Calculated properties

amorphous SiO2 surface with an OH density of 4.1 nm⁻², tetrakis(ethylmethylamido)hafnium adsorbed on a full inhibitor layer of acetic acid (bound by AcOH + OH* → C2H3O2* + H2O; 3.4 per nm²), less one molecule per cell,, 1.45 nm² cell; optB88-vdW//r²SCAN+rVV10 (remark: not checked against measurements; one patch of a glass that a learned potential made; the slab has a lower form); E_ads of the molecule (negative = bound) -1.22 eV